Calculations on TiNb4C4 in I4/m with DFT (r2SCAN) yield a ρ of 7.03 g/cm³, a ΔE vs. competing phases of 18 meV per atom, an atomisation energy per atom of 7.50 eV/atom and a DOS(EF) of 0.42 per eV per atom.
Calculations on Mg5Pr4Ge6 in Cmc21, orthorhombic with DFT (r2SCAN) yield a compression modulus of 63 GPa.
With the Wannier-Mott model (on r2SCAN's masses and permittivity), we obtain for MgZn7Se8 in F-43m (remark: by the Wannier-Mott model) a theoretical electron–hole binding energy counted in the optical gap E_opt of 0.03 eV.
Experimentally, CuSbSe2 (Pnma) has an ionisation energy of 4.88 eV (hydrazine solution-processed film). Calculations on the (001) surface of příbramite (CuSbSe2) in Pnma with r2SCAN+rVV10 yield an ionisation energy of 5.40 eV.
Calculations on CaCd4In in P6/mmm with DFT (r2SCAN) yield a ρ of 6.92 g/cm³, a ΔE vs. competing phases of 67 meV per atom and a DOS(EF) of 0.45 per eV per atom.
Calculations on Co2TeSeBr2 in Pmm2, orthorhombic with r2SCAN+rVV10 yield a compression modulus of 36 GPa.
With DFT (r2SCAN), we obtain for an InNi2Y2(041) slab in Cmmm, orthorhombic (spin-unpolarized) a work function φ of 3.56 eV.
With Boltzmann equation in r2SCAN, with Te's mass set to 72.6, we obtain for Al2GeTe in I-42d (temperature: 300, mass of: Te, mass: 72.6) a r2SCAN Boltzmann-transport lattice thermal conductivity κ_lat at room temperature, averaged over x, y and z, with the mass of one element artificially changed of 24.02 W/m·K, a largest principal value of the r2SCAN BTE lattice thermal conductivity tensor at room temperature with the mass of one element artificially altered of 24.65 W/m·K, a lattice thermal conductivity along the least conductive direction at room temperature (BTE, r2SCAN, one element's atomic mass modified) of 22.75 W/m·K, a ratio of maximum to minimum directional lattice thermal conductivity at room temperature from the Boltzmann transport equation with r2SCAN and an altered atomic mass for one element of 1.08, a κ_lat (avg., isotopically pure, 300 K, r2SCAN-BTE, mass of one element modified) of 25.32 W/m·K and an average frequency-normalised phonon broadening at room temperature from Boltzmann transport in r2SCAN with a modified mass for one element of 0.60 %.
When ReB2 (P63/mmc) is measured, the density is 12.7 g/cm³. Calculations on hexagonal ReB2 in P63/mmc with rev-vdW-DF2 yield a ρ of 12.62 g/cm³, a ΔE vs. competing phases of -88 meV per atom and a DOS(EF) of 0.21 per eV per atom.
Calculations on AlS in P63/mmc, hexagonal with hybrid DFT (HSE06) yield a theoretical band-gap energy of 2.10 eV.
With hybrid DFT (HSE06), we obtain for CdCu2GeTeS3 in Cm, monoclinic an atomic volume of 22.1 Å3/atom.
Calculations on a Ti5La4Si4O22(100) slab in C2/m, monoclinic with DFT (r2SCAN) yield an E_surf of 1.29 J/m².
Calculations on Al2GaInO6 in C2/c, monoclinic with Boltzmann equation in r2SCAN yield an off-diagonal share of the lattice thermal conductivity at room temperature from r2SCAN Boltzmann transport of 8.21 %, a max/min LTC anisotropy at room temperature (DFT-r2SCAN + BTE) of 1.43, a minimum over directions of the r2SCAN lattice thermal conductivity (LTC) at room temperature of 5.38 W/m·K, a mean relative phonon linewidth at room temperature (BTE, r2SCAN) of 2.38 % and an average κL at room temperature (BTE, r2SCAN) of 6.30 W/m·K.
Calculations on Cd2K2Si2O7 in P-31m, trigonal with PBE0 yield a theoretical band-gap energy of 5.11 eV.
With DFT (r2SCAN), we obtain for hexagonal Pt2Si a compression modulus of 218 GPa.
With HSE06+D3, we obtain for Gd2ICl5 in Pm, monoclinic (remark: without scattering by spins) a HSE06 lattice thermal conductivity in the a direction at room temperature from the phonon BTE of 0.97 W/m·K, a b-axis lattice thermal conductivity at room temperature (HSE06, phonon BTE) of 2.08 W/m·K, a κL,c (300 K, BTE, HSE06) of 0.90 W/m·K, a maximum directional lattice thermal conductivity κ_lat at room temperature (BTE with HSE06 force constants) of 2.08 W/m·K and an average isotopically pure lattice thermal conductivity at room temperature (BTE, HSE06) of 1.29 W/m·K.